1. Al6MgO10 (Cm), Mn interstitial: r2SCAN meta-GGA ΔV on adding one Mn atom 15.4 Å3, ΔM_tot of the cell on adding one Mn atom 5 μB
2. VTi5C4 (C2/m), B interstitial: r2SCAN meta-GGA B–host binding energy for a single guest atom 1.21 eV, ΔV on adding one B atom 5.4 Å3, ΔM_tot of the cell on adding one B atom 0.00 μB